When the reaction CH2C(C)C(CH)CH2* + O* → CH2C(C)C(C)CH2* + OH* on Ru(10-15) is calculated with rev-vdW-DF2 (remark: this method missed its lab check), the energy barrier measured from the isolated adsorbed reactants is 1.45 eV.
When the surface reaction CH2CCH* + O* ⟶ CHCCH* + OH* on the Mo(321) slab is calculated with rev-vdW-DF2 (remark: this method missed its lab check), the energy barrier measured from the isolated adsorbed reactants is 1.54 eV.